Simulation summary

crystal & space group & case & functional & remark & result & measured \\
\hline
Ga5SbAs4 & Cmc21 & - & the study of doping limits (r²SCAN, against HSE06's band edges) & - & E_F − E_V at the p-type doping limit -1.30 eV; n-type Fermi-level limit below E_C -0.24 eV & - \\
FeCoSi2 & P21/m, No. 11 & - & DFT (r2SCAN) & - & ΔE_f -0.3 eV per atom & - \\
Nd2Rh2Al & Fdd2 & (111) surface & RPBE & on the Nd side of (111), next to Nd and Rh & dissociative adsorption barrier of gas-phase N2 (RPBE) 0.56 eV & - \\
Na2Mg4TiF14 & C2/m, No. 12 & - & DFT (r2SCAN) & - & volume 12 Å³ per atom & - \\
sodium antimonate & C2/m, No. 12 & treated as non-magnetic & DFT (r2SCAN) & - & calculated E_gap 3.4 eV & NaSbO3 (ilmenite, R-3): band gap = 3.6 eV \\
PtInSn & P4/nmm, No. 129 & - & DFT (r2SCAN) & - & compression modulus 107 GPa & - \\
AgHg2GaS4 & I-42m, No. 121 & - & DFT (r2SCAN) & - & volume 24 Å³ per atom & - \\
Cs9Pd5C5 & R-3 & - & DFT (r2SCAN) & - & crystallographic density D_x 5.14 g/cc; energy relative to competing phases 105 meV per atom; energy of cohesion 3.35 eV per atom; density of states at the Fermi level 0.16 per eV per atom & - \\
Mg2Zn16P6Se9 & F222 & - & r²SCAN+rVV10 & - & volume 21 Å³ per atom & - \\
TcB3O8 & P212121, No. 19 & - & r²SCANh & - & calculated minimum direct band gap 3.84 eV; crystallographic density D_x 2.65 g/cc; energy relative to competing phases 33 meV per atom & - \\
In3Te2 & R-3m & (01-12) surface & r²SCAN+rVV10 & - & E_surf 0.4 J/m2 & - \\
HfMnCo4 & F-43m, No. 216 & - & DFT (r2SCAN) & - & ΔE_f -0.3 eV per atom & - \\